Simulation summary

an O vacancy with added NH near the a-SiO2/a-InGaZnO4 interface (distance from interface 1 into the amorphous InGaZnO4: 2.2 Å) was studied in HSE06 (remark: one site in one model; a lower structure may be missing; the passivant doesn't stay bonded at the defect; a nearby site is lower; a lower state of another sort isn't counted; includes a wider rearrangement of the stack; an unsure charge correction; not checked against measurements), where its binding energy (positive if bound) relative to a free NH radical (Fermi level at the VBM of amorphous InGaZnO4) equals 9.09 eV and its binding energy (positive if bound) relative to a free NH radical (Fermi level at mid-gap of amorphous InGaZnO4) equals 3.84 eV. an O vacancy with added NH near the interface of Al2O3 on Al0.25Ga0.75N(0001) (0.8 Å into the amorphous Al2O3 from interface 1, the Ga face, (0001), of Al0.25Ga0.75N against Al2O3) was studied in r2SCAN (remark: one site in one model; not checked against measurements), where its binding energy (positive if bound) relative to a free NH radical (charge +1 before and after) equals 4.09 eV, its binding energy (positive if bound) relative to a free NH radical (charge 0 before and after) equals 6.00 eV and its binding energy (positive if bound) relative to a free NH radical (Fermi level at the CBM of Al0.25Ga0.75N) equals 6.00 eV.